| Crystal | System | Method | Remark | Result |
|---|---|---|---|---|
| low quartz (SiO2) | N_O, in the q = -1 charge state | r²SCAN | such values missed their lab check | initial-state O 1s binding-energy shift from the perfect crystal (mean over 2 atoms 2.7 Å from the defect's centre) -1.37 eV; initial-state O 1s binding-energy shift from the perfect crystal (mean over 4 atoms 2.8 Å from the defect's centre) -1.38 eV; initial-state O 1s binding-energy shift from the perfect crystal (mean over 2 atoms 3.2 Å from the defect's centre) -0.85 eV; initial-state O 1s binding-energy shift from the perfect crystal (one atom 3.4 Å from the defect's centre, the lower in value of 2 sorts there) -0.84 eV; initial-state O 1s binding-energy shift from the perfect crystal (one atom 3.4 Å from the defect's centre, the higher in value of 2 sorts there) -0.75 eV |
| gaseous CrOF3 | name: trifluorooxochromium | ωB97X-D3(BJ) | - | lowest Hirshfeld spin population on one F atom 0.04; highest Hirshfeld spin population on one F atom 0.07 |
| bare Mo(110) | reaction Ru(EtCp)(dmpd) → Ru(EtCp)* + dmpd* (Ru(EtCp)(dmpd) = (2,4-dimethylpentadienyl)(ethylcyclopentadienyl)ruthenium), 1.12 nm² cell | r2SCAN+rVV10 | this method missed its lab check on barriers; a higher saddle may lie on the way | transition-state energy (relative to the separated reactants) -3.08 eV; largest barrier from a minimum on the path itself 0.97 eV |
| amorphous InGaZnO4 with 6.9 OH/nm² | reaction O-Mg(C5H5)* + H2O → O-Mg(OH)* + CpH (co-reactant's ligand exchange; following O-H* + MgCp2 → O-Mg(C5H5)* + CpH; the grafted Mg is bonded to one O and one OH of the surface), periodic surface cell, 1.16 nm² | transition-state theory on HSE06-D3(BJ)//r2SCAN+rVV10 | r2SCAN+rVV10 missed its lab check on barriers; one patch of a glass that a learned potential made; the products lie above the transition state | log10 of the rate constant of crossing the barrier in s⁻¹ (from the adsorbed state, 400 °C) 8.4 |